DFT results

SnSi5Ge6 in Pm (-1.6% uniaxial strain parallel to [100]) was studied in GFN1-xTB (tight binding) (remark: doubtful), where its conduction-band effective mass equals 0.31 m0.